Computed values

[harmonic transition-state theory on RPBE//rev-vdW-DF2] dissociation of adsorbed Ti(C6H6)2 into adsorbed Ti(C6H6) and C6H6 on Si-terminated C49 TiSi2(021) (lattice parameters a < c < b) (remark: the path may rise further; only an estimate, as no saddle converged): log10 of the reverse rate constant in s⁻¹ at 300 °C, per site at unit coverages = -7.8, common logarithm of the reaction probability per molecule striking the surface from the gas at 300 °C = -8.9
[LDA on r²SCAN+rVV10 geometries] hexagonal wurtzite Al0.67Sc0.33N(0001) slab between the Ti-terminated (111) surfaces of two TiN electrodes shorted together, 8 cation planes thick, ordered alloy with zigzag chains of the rarer cation, rock-salt TiN strained to fit the film, single domain, with In in place of all the outermost cations at its top interface, at the bottom electrode (remark: the same calculation in r2SCAN+rVV10 missed its lab check; the electrode is strained by up to 5.6%; an interface reacted; includes any change in the interface's bonding): n-type SBH difference between polarization states (away from minus toward the electrode) = -0.99 eV
[PBEsol ΔSCF on r²SCAN geometries] ordered Hf0.5Zr0.5O2 (Pc, monoclinic), pair made of Hf-site La and Hf-site Mg, polar orthorhombic phase, Hf and Zr in alternate (001) planes, charge -1, atom: O with 1 O at 1.51 Å, 1 Mg at 2.00 Å, 1 Zr at 2.23 Å and 1 La at 2.94 Å, 2.0 Å from the defect (remark: such values missed their lab check; less sure, as charge may have moved towards the hole): O 1s binding energy shift with respect to the corresponding site in the pristine bulk = 2.06 eV, O 1s XPS chemical shift vs. the mean of all oxygen sites in the defect-free crystal = 1.83 eV
[HSE06-D3(BJ)//r²SCAN+rVV10] 3C-SiC(001)-2x1, H-covered except at the site, reaction SiH3* + H* → SiH2* + H2(g) (elimination from an adsorbed fragment; the group's H leaves with the other site's H) at the two atoms of one dimer (Si-SiH3 and Si-H), 1.52 nm² supercell (remark: not checked against measurements): barrier height = 2.99 eV
[DD-r²SCAN] c-silicon, pair made of a substitutional S impurity and the Ni interstitial, charge-state-specific ground-state geometry: lowest principal value of the force dipole tensor at defect charge q = +1, Fermi level at the top of the valence band (positive when it dilates the crystal) = 0.1 eV, middle eigenvalue of the elastic dipole tensor, charge state +1, EF at the valence band maximum (positive for lattice expansion) = 1.7 eV, largest eigenvalue of the defect force-dipole tensor at charge +1, with the Fermi level at the valence band edge (positive when the defect expands the lattice) = 9.5 eV
[r2SCAN] a-InGaO (In:Ga = 2:1), O atom (bonded to 3 In; 2.97 Å from the defect) at an O vacancy (charge 0; the missing O was bonded to 2 In and 1 Ga; nearest metals Ga at 1.7 Å, In at 1.9 Å, In at 2.4 Å, In at 3.0 Å and Ga at 3.1 Å) (remark: not checked against measurements; a learned potential made the glass; with the core hole its sign may differ): O 1s BE shift (initial state only) vs. mean O BE of the defect-free film = -0.06 eV, initial-state oxygen 1s core-electron binding energy minus that of the same atom without the defect = 0.24 eV
[r2SCAN] a-InZnO (In:Zn = 1:2), O atom (bonded to 1 In and 3 Zn; 3.31 Å from the defect) at an O vacancy holding one H (charge +1; as H on metal; the missing O was bonded to 2 In and 2 Zn; nearest metals Zn at 2.0 Å, In at 2.1 Å, Zn at 2.1 Å, In at 2.5 Å and Zn at 2.9 Å) (remark: not checked against measurements; a learned potential made the glass; without the cell's charged background, about 0.2 eV higher per unit of positive charge; with the core hole its sign may differ): O 1s BE shift (initial state only) vs. mean O BE of the defect-free film = -0.23 eV, initial-state oxygen 1s core-electron binding energy minus that of the same atom without the defect = -0.16 eV
[PBEsol] nickel (Ni) (Fm-3m, cubic), C interstitial, in the lowest-energy configuration along its migration path (remark: the same calculation in RPBE missed its lab check): diagonal component of the isotropic elastic dipole tensor, P11 = P22 = P33 (positive for lattice expansion) = 10.3 eV
[rev-vdW-DF2] Mg in place of one Ru atom 0.3 Å below the Ru(10-11) surface (remark: this method missed its lab check on pure metals): formation energy of substitutional Mg on the Ru site (referenced to the elemental solids) = -0.81 eV, segregation energy E_seg with respect to the same type of site at a depth of 4.4 Å (negative if this site is favoured) = -1.43 eV
[ωB97M-V//ωB97X-D3(BJ)] gas-phase dissociation Si(GeH3)(NMe2)3 → Si(NMe2)3 + GeH3 (remark: not checked against measurements): BDE at 0 K = 3.25 eV
[r²SCAN+rVV10] fluorinated β-Ga2O3(010) with 11.6×10¹⁴ F/cm², ligand transfer F* + SiH4 → H* + SiH3F, which hands H to a top Ga atom (originally bonded to 3 F and 2 O), 1.37 nm² supercell (remark: this method missed its lab check on barriers; the surface is metastable, as it has a lower form): activation energy from the adsorbed state = 0.47 eV, transition state energy with respect to the separated reactants = -0.18 eV, energy barrier of the back reaction from the adsorbed products = 0.88 eV, overall barrier height with desorption, max(Ej − Ei) for state j after state i = 0.87 eV
[r2SCAN] a-InGaO (In:Ga = 1:5), H atom (neighbours Ga at 1.67 Å (which has 3 O), In at 1.93 Å (5 O); nearest O at 2.48 and 2.51 Å; H at 1.89 Å) at an O vacancy holding two H (charge 0; as two H on metals; the missing O was bonded to 1 In and 2 Ga; nearest metals Ga at 1.6 Å, Ga at 2.1 Å, In at 2.4 Å, Ga at 3.2 Å and Ga at 3.6 Å) (remark: such values missed their lab check, which had only other elements; a learned potential made the glass): ²H quadrupole coupling constant C_Q = 0.050 MHz, EFG asymmetry parameter η = 0.86